1. gallium zinc oxide (amorphous, 1 Ga per 1 Zn), O atom (bonded to 3 Ga; 3.64 Å from the defect) at interstitial H (charge -1; as H on metal; nearest metals Zn at 1.7 Å, Ga at 1.8 Å, Zn at 3.1 Å, Zn at 3.2 Å and Ga at 3.2 Å): r2SCAN meta-GGA (remark: such values missed their lab check; a learned potential made the glass; usually not the lowest form at this charge) ¹⁷O NMR quadrupolar coupling parameter C_Q 5.41 MHz, EFG asymmetry parameter η 0.57
2. Si0.5Ge0.5(100)-(2×1), with one H on each dimer atom, etch step (*Ge)(*Si)GeF2 + HF(g) → (*Ge)GeF3 + *SiH (HF breaking the Ge-Si back bond; once the site has reacted with 1 HF), at the Ge that starts bonded to F at 1.75, F at 1.77, Si at 2.39 and Ge at 2.43 Å, whose 2.39 Å bond breaks, 1.22 nm² cell: HSE06-D3(BJ)//r2SCAN+rVV10 with a CCSD(T) cluster correction (remark: r2SCAN+rVV10 missed its lab check on barriers; one random arrangement of the alloy) forward barrier from the adsorbed state 2.32 eV, energy of the transition state with respect to the infinitely separated reactants 1.97 eV, reverse activation energy 2.17 eV
3. reaction [Cr(C₂H₆O₇P₂)(H₂O)₄]⁺(aq) ⇌ [Cr(C₂H₅O₇P₂)(H₂O)₄](aq) + H⁺(aq), ligand, in any protonation state: 1-hydroxyethane-1,1-diphosphonate: LC-ωPBE-D3(BJ)/SMD//B3LYP-D4 with no outer waters and a literature proton hydration energy (remark: the same calculation in ωB97M-V/SMD missed its lab check; the method's mean absolute error on like measurements is 4.1 log units) acidity constant pK_a at 25 °C 2.6
4. first transition state in the aqueous cleavage of the Si-O bond of Si(CH2CH2CF3)(CH3)2-OSiH3 (a cluster model of a silylated oxide or low-k film) by water, 3 further explicit waters, in pure water, associative path; at this point: Si-O forms: ωB97M-V/SMD//B3LYP-D4 Si-O WBO (bond to leaving group) 0.49, central Si atomic charge (IAO) 1.53 e, charge of the departing O atom in the intrinsic atomic orbital basis -1.01 e, Wiberg index of the developing Si···O bond 0.40